{"formula": "magnesium hexafluorozirconate (MgZrF₆)", "sg": "R3̄, rhombohedral", "xc": "DFT-HSE06", "calculated band gap [eV]": 9.25}
{"formula": "rubidium magnesium chloride Rb₂MgCl₄", "sg": "I4/mmm, tetragonal", "xc": "DFT-HSE06", "volume [Å³/atom]": 29.4}
{"formula": "sodium antimony disulfide (NaSbS₂)", "sg": "R3̄, rhombohedral", "xc": "the study of doping limits (r2SCAN, against HSE06's band edges)", "p-type doping limit above the valence-band top [eV]": 1.26, "n-type doping limit below the conduction-band bottom [eV]": 0.60, "lower doping limit [eV]": 0.60}
{"formula": "CaLu₂Rh₂GeSi₂", "sg": "Cmc2₁, orthorhombic", "xc": "DFT-r2SCAN", "shear modulus [GPa]": 65, "Young's modulus [GPa]": 161}